DFT results

compound; symmetry; system; method; remark; result; observed
cubic BaZrO3; Pm-3m; -; LAK; -; effective mass of electrons 0.54 m_e; -
ordered Cd0.125Hg0.125Zn0.75S; #156; +6.75% shear deformation between [11-20] and [1-100]; PBEsol; -; "average nearest-neighbour interatomic distance 2.349 Å; shortest Cd–neighbor distance in the first coordination shell 2.469 Å; first-shell Cd bond distance (max.) 2.493 Å"; -
Sb2STe2; #160; (0001)-plane biaxial strain: -0.5%; PET-MAD-S 1.6+D3(BJ) (machine-learned potential); -; volume 29.4 Å³ per atom; -
HfGeSi2O8; #119; -; PBE; -; formation energy from the elements -2.39 eV atom⁻¹; -
KLaSn2O6; #123; (001)-plane biaxial strain: +0.5%; PBE; -; volume 14.0 Å³ per atom; -
ordered PbS0.25Se0.25Te0.5; #12; ε_[100] = -0.75%, uniaxial; LDA; doubtful; hole eff. mass (directional harmonic avg.) 0.093 m_e; -
KCu4S3; #123; -; r2SCAN; -; formation energy from the elements -0.54 eV atom⁻¹; -
monoclinic NiP2; -; -; LDA; doubtful: the gap is so narrow that the bands may be inverted; hole eff. mass (directional harmonic avg.) 0.095 m_e; -
ordered HgSe0.5Te0.5; #160; at 6 GPa; PBE+D3; -; volume 29.3 Å³ per atom; -
rutile TiO2; #136; -; GW (G0W0 from PBE); -; calculated VBM–CBM gap 3.15 eV; band gap = 3.01 eV (rutile)
ordered Cd0.5Zn0.5Te; #156; -; LDA; -; lowest optical-branch frequency at the BZ center (negative for an imaginary mode) 33.85 cm-1; -
V5BGe3; #193; -; PBE; -; formation energy from the elements -0.46 eV atom⁻¹; -
Cu; -; -; EAM (force field); -; "Hill-averaged shear modulus G_H 48.58 GPa; VRH-averaged elastic modulus E 130.5 GPa; polycrystalline Poisson's ratio ν (Hill average) 0.343; polycrystalline longitudinal elastic wave velocity v_l 4.774 km s⁻¹; v_t (polycrystal) 2.332 km s⁻¹; Debye temperature derived from elastic moduli 342.4 K"; shear modulus = 44.1 GPa (polycrystal, 298 K, annealed), Young's modulus = 117 GPa (fcc), Poisson's ratio = 0.35 (annealed), longitudinal speed of sound = 5.01 km/s (approximate), transverse speed of sound = 2320 m/s (A1 (fcc)), Debye temperature = 320 K (calorimetric)
ordered Al0.25In0.5Ga0.25N; #8; +2.25% shear deformation between [010] and [100]; PBE; -; "hole eff. mass (directional harmonic avg.) 0.260 m_e; ΔE vs. the undeformed cell 1.477 meV atom⁻¹; σ_shear 1.560 GPa"; -
Bi2FeAlO6; #12; -; r2SCAN; -; "mean density of states in a window of roughly ±0.2 eV centred on E_F 0.245 states/eV per atom; spin polarization around the Fermi energy -53.69 %"; -
Te2MoO9; #123; -; CHGNet 0.3.0 (machine-learned potential); -; "Hill-averaged shear modulus G_H 97.45 GPa; VRH-averaged elastic modulus E 245.3 GPa; C11 471.8 GPa; C12 15.47 GPa; C13 16.05 GPa; C33 485.9 GPa"; -